Crystal	Symmetry	Case	Theory	Remark	Surface energy [J/m²]
BaPtTi(101) surface	No. 129	d_slab = 11.6 Å	DFT (PBEsol)	-	1.08
LiPbRhZr(110) surface	No. 216	d_slab = 13.7 Å	DFT (LDA)	doubtful: it includes the strain energy of another functional's geometry	1.69
Mg2Pd3Sn2(11-20) surface	No. 160	d_slab = 9.0 Å	DFT (r2SCAN)	-	0.99
InO4P(100) surface	No. 82	d_slab = 7.8 Å	BEEF-vdW	doubtful: it includes the strain energy of another functional's geometry	0.50
LiNaTe(100) surface	No. 129	d_slab = 6.7 Å	WC	doubtful: it includes the strain energy of another functional's geometry	0.44
Ge4HfSc(010) surface	No. 38	d_slab = 5.7 Å	r2SCAN+SOC	doubtful: it includes the strain energy of another functional's geometry	1.72
GeMn3Sc2(10-10) surface	No. 194	d_slab = 4.2 Å	hybrid DFT (HSE06)	doubtful: it includes the strain energy of another functional's geometry	0.31
Ta3W2Mo	P2/m	(100) surface, 5.6 Å film	DFT (PBEsol)	-	3.47
HfO6V2(110) surface	No. 12	d_slab = 9.7 Å	DFT (PBEsol)	-	0.90
CsInP2Zn(100) surface	No. 12	d_slab = 13.3 Å	DFT (r2SCAN)	-	0.46
NiPdSn2(10-10) surface	No. 164	d_slab = 6.9 Å	DFT (r2SCAN)	-	1.07
MoNbW3(010) surface	No. 42	d_slab = 4.5 Å	DFT (PBEsol)	-	3.18
As2NNi2Sr2(010) surface	No. 12	d_slab = 5.9 Å	r2SCAN+rVV10	-	1.23
BaIr8P4	I4/m	(110) surface, 14.6 Å film	HSEsol	doubtful: it includes the strain energy of another functional's geometry	2.21
AlMo(110) surface	No. 227	d_slab = 4.4 Å	HSEsol	doubtful: it includes the strain energy of another functional's geometry	2.49
Au2NiSc3(10-10) surface	No. 164	d_slab = 12.1 Å	DFT (PBEsol)	-	1.43